First-principles data

Crystal & Symmetry & System & Functional & Ionisation energy [eV] \\
\hline
α-quartz GeO₂(0001) surface & - & 9.6 Å film & LDA & 8.40 \\
MgZn3S2Se2 & P3m1 & (11-20) surface, 6.0 Å film & r2SCAN & 6.23 \\
ordered Mg₀.₅Zn₀.₅O(001) surface & I4₁/amd, no. 141 & 4.3 Å film & PBE0@PBE & 6.30 \\
Sb₂Te₃ & R3̄m, no. 166 & isolated sheet, 3 layers & r2SCAN & 4.54 \\